{"formula": "CoAgTe4", "sg": "P2/m", "case": "pressurized to 1 GPa", "xc": "r²SCAN", "maximum first-shell bond length around cobalt [Å]": 2.589, "relative change in volume ΔV/V0 [%]": -2.840}
{"formula": "Hf2CoN", "sg": "Cmcm", "xc": "r²SCAN", "maximum first-shell bond length around cobalt [Å]": 2.822}
{"formula": "WMoIrCo", "sg": "Pmmm", "xc": "r²SCAN", "maximum first-shell bond length around cobalt [Å]": 2.702}
{"formula": "CoGe", "sg": "Pnma", "case": "-3% biaxial strain in the (010) plane", "xc": "r²SCAN", "maximum first-shell bond length around cobalt [Å]": 2.415, "(010) out-of-plane strain [%]": 6.263}
{"formula": "MoCo2", "sg": "Immm", "case": "+1% (001) biaxial strain", "xc": "r²SCAN", "maximum first-shell bond length around cobalt [Å]": 2.654, "(001) out-of-plane strain [%]": -0.635}
{"formula": "RuCoAl", "sg": "Cmcm", "xc": "r²SCAN", "maximum first-shell bond length around cobalt [Å]": 2.989}
{"formula": "Co3Ga2Ge", "sg": "Cmmm", "xc": "r²SCAN", "remark": "doubtful: two programs disagree under PBEsol", "maximum first-shell bond length around cobalt [Å]": 2.972}
{"formula": "La2CoRh2Ni", "sg": "C2/m", "case": "uniaxially strained by +0.8% along [010]", "xc": "r²SCAN", "maximum first-shell bond length around cobalt [Å]": 2.639, "average transverse strain [%]": -0.294}